DFT results

When Ag4TeSe3S2 (space group Cm) is calculated with r2SCAN, the mean distance from Te to its nearest neighbour is 2.589 Å and the mean distance from Se to its nearest neighbour is 2.337 Å.

We ran PBEsol on YLuHf4C3N3 (space group P2/m) and found that its volume is 12.5 Å³/atom.

When tungstic oxide (WO3) (space group P-42_1m) is calculated with r2SCAN, the lattice constant a is 7.590 Å and the lattice constant c is 3.894 Å.

We ran HSE06 on Zn substituting for Pd (site 2 of 4) in PtPd9Bi2 (space group P4/mmm) (1 in 18) and found that its substitution energy is -0.36 eV.

When Br-site Te (TeBr) (site 1 of 2) in Cs4AuBr3 (space group Cmmm) (sublattice concentration 1/12) is calculated with LC-ωPBE, the net spin moment of the cell is 1 μB.

We ran HSE06 on vanadium-site Ta (Ta_V) in MoVSe2Te2 (space group P3m1) (sublattice concentration 1/4) (remark: doubtful: it includes the strain energy of another functional's geometry) and found that its substitution energy is -0.37 eV.

We ran PBEsol on Ti2CrIr (space group Fm-3m) and found that its density of states within about 0.4 eV of the Fermi level is 0.882 states/eV per atom, its spin polarisation near the Fermi level is -33.06 %, its largest spin moment on one atom is 0.743 μB, its magnetocrystalline anisotropy (positive for an easy axis) is 0.000 meV/atom, its magnetocrystalline anisotropy per volume (positive for an easy axis) is 0.000 MJ/m³ and its orbital moment of the most magnetic element is 0.039 μB.

We ran HSE06 on As-site vanadium (6-fold site) in alpha-arsenic(III) telluride (sublattice concentration 1/12) and found that its computed widest gap near the Fermi level is 0.660 eV, its computed gap between filled and empty levels is 0.660 eV, its net spin moment of the cell is 2 μB and its largest spin moment on one atom is 2.091 μB. In experiments on undoped As2Te3 (monoclinic, C2/m), the band gap is 1.0 eV (0 K).